Calculated properties

Compound & Space group & Functional & Mean atomic volume [Å3/atom] \\
\hline
Nb$_{2}$CrCu & Fm$\bar{3}$m, cubic & r2SCAN & 14.9 \\
PdPt$_{2}$Bi$_{2}$ & R$\bar{3}$m, rhombohedral & PBEsol & 20.9 \\
Sr$_{2}$TeBr$_{2}$ & P$\bar{3}$m1, trigonal & PET-OMat-S+D3(BJ) (machine-learned potential) & 35.5 \\
ZrRu$_{2}$Si & Fm$\bar{3}$m, cubic & PBEsol & 14.5 \\
MgLa$_{2}$SiO$_{6}$ & R$\bar{3}$, rhombohedral & r2SCAN+D3(BJ) & 10.9 \\
ScMoN3 & Cmcm & r2SCAN & 12.1 \\
ZrRhCo$_{4}$ & F$\bar{4}$3m, cubic & r2SCAN & 12.9 \\
Cs2Al2P2S & C2/m & r2SCAN & 28.0 \\